We ran DFT (PBEsol) on α-UH2O4 ((100) biaxial strain, ε = +3%) and found that its m_h* (harmonic average over directions) is 2.057 m0, its strain energy E_s is 6.028 meV per atom and its ⟨σ_∥⟩ (tension positive) is 2.761 GPa.
We ran r2SCAN meta-GGA on CrSO4 (C2/c) (remark: doubtful) and found that its m_h* (harmonic average over directions) is 7.465 m0.